DFT results

Ru(0001), with a quarter layer of O in hcp hollows (2×2), surface Ru atom (bonded to 9 Ru, and to Sn of the adsorbate; 1.2 Å below the adsorbate-free surface's top heavy atom) beside intact adsorbed Sn(NMe2)4, coverage 0.99 per nm²; PBEsol ΔSCF on r²SCAN+rVV10 geometries (remark: its lab check passed, but had no case like this; at best metastable, as a reacted form is lower; a bond of the surface opens); core-level Ru 3d5/2 binding energy (from the Fermi level, calibrated to one measured line) 279.72 eV; core-level Ru 3d5/2 binding-energy shift (relative to the substrate's own line) -0.27 eV